TiC(100) (Fm-3m) with a ZrS(001) (P4/nmm) overlayer / r2SCAN+rVV10 / ideal work of separation (W_sep) 0.894 J/m^2 / minimum atom–atom distance between film and substrate 2.13 Å / contact potential -0.987 eV
BaAgSb(10-10) (P6_3/mmc) with a Hf3AlN(010) (Cmcm) overlayer / r2SCAN+rVV10 / minimum atom–atom distance between film and substrate 2.79 Å / interface dipole (ID) 1.66 eV
O dissolved in Ag at 650 K / r²SCAN / segregation free energy at grain boundaries (ΔF_seg) -0.361 eV / lowest site segregation energy ΔE_seg -0.703 eV / volume change per solute atom 13.2 Å³
CoSn(0001) (P6/mmm) on InGaSb2(100) (P-4m2) [zincblende (110)] / r2SCAN+rVV10 with HSE06 band edges (remark: this method failed a lab check: a barrier's change between two metals on one substrate) / n-SBH 0.0372 eV / p-SBH 0.0752 eV
Mo2N(001) (I4_1/amd) with a Mo(100) (Im-3m) overlayer / r2SCAN+rVV10 / ideal work of separation (W_sep) 5.98 J/m^2 / minimum atom–atom distance between film and substrate 2.07 Å / contact potential 0.384 eV
Tl2BeF4(100) (Pnma) with a ZrTe2(0001) (P-3m1) overlayer / r2SCAN+rVV10 / minimum atom–atom distance between film and substrate 3.33 Å / interface dipole (ID) -0.106 eV
Si(110) with a Be overlayer / r²SCAN / interfacial energy σ 1.62 J/m^2
Fd-3m MgIn2S4(100) on R-3c PrAlO3(01-12) / r2SCAN+rVV10 / minimum atom–atom distance between film and substrate 1.95 Å
Ni(111) (Fm-3m) on AgScO2(0001) (R-3m) / r2SCAN+rVV10 with HSE06 band edges (remark: this method failed a lab check: a barrier's change between two metals on one substrate) / n-SBH 2.94 eV / p-SBH 0.583 eV
MoSe2(0001) (P6_3/mmc) with a BaTiO3(100) (Amm2) overlayer, fit 2 / r2SCAN+rVV10 / ideal work of separation (W_sep) 0.506 J/m^2 / minimum atom–atom distance between film and substrate 2.93 Å / interface dipole (ID) 0.370 eV
BiMgNi2O6 in R3 / r2SCAN+rVV10 / G 69 GPa / modulus of elasticity 182 GPa
Sr3Ti2O7(001) (I4/mmm) with a SrNb4O6(001) (P4/mmm) overlayer / r2SCAN+rVV10 (remark: this method failed a lab check: work of separation) / ideal work of separation (W_sep) 1.25 J/m^2